Simulation summary

Calculations on COH on the Al/Sc-terminated (111) surface of Al3Sc with rev-vdW-DF2 yield a d(C_ads–Al_surf), shortest of 1.98 Å, a d(C_ads–Sc_surf), shortest of 2.25 Å, a d(O_ads–Sc_surf), shortest of 2.24 Å, a C–O bond length in the adsorbate of 1.44 Å and an O–H bond length in the adsorbate of 0.98 Å. With rev-vdW-DF2, we obtain for ring-C6 adsorbed on Al-terminated RuAl(100) (ring-C6: a ring of bare carbon atoms) a d(C_ads–Al_surf), shortest of 2.07 Å, a d(C_ads–Ru_surf), shortest of 2.23 Å and a largest C-C bond length inside the adsorbate of 1.49 Å. Calculations on CHCHCC adsorbed on Al-terminated Al3Ti(110) with rev-vdW-DF2 yield a d(C_ads–Al_surf), shortest of 1.96 Å, a d(C_ads–Ti_surf), shortest of 2.15 Å, a largest C-C bond length inside the adsorbate of 1.41 Å and a largest C-H bond length inside the adsorbate of 1.10 Å. Calculations on surface-bound CCHCHC on aluminum-terminated θ-CuAl2(001) with rev-vdW-DF2 yield a d(C_ads–Al_surf), shortest of 2.00 Å, a largest C-C bond length inside the adsorbate of 1.47 Å and a C–H bond length in the adsorbate of 1.10 Å.